Compound  Space group  Case  Method  Energy relative to the unstrained cell [meV/atom]  Mean in-plane stress, positive in tension [GPa]
rhombohedral O3SnZn  #155  biaxial ε∥ = +2%, (0001) plane  rigid-ion Morse (force field)  8.410  5.861